With r2SCAN+rVV10, we obtain for polar orthorhombic (Pca21) Hf0.5Zr0.5O2 with Y on 6.25% of the cation sites and compensating vacancies on 1.56% of the O sites ((001) film at +3% biaxial strain, one quasi-random Hf15Zr15Y2O63 cell, uniform polarization reversal with oxygen crossing the cation planes, through Pbcm) (remark: not checked against measurements) a barrier height for polarization switching of 156.9 meV per formula unit, an energy of the switched state referenced to the as-built state, dopants staying on the same sites of 5.3 meV per formula unit and a ½ΔP on switching, c-axis component of 71.8 μC/cm2.
Calculations on the PtCl(CO)⁻ + CO channel of dissociative attachment to PtCl(CO)$_{2}$ in the gas phase with CCSD(T)//ωB97X-D3(BJ) (remark: not checked against measurements) yield a thermochemical threshold E$_{th}$(0 K) of -2.78 eV.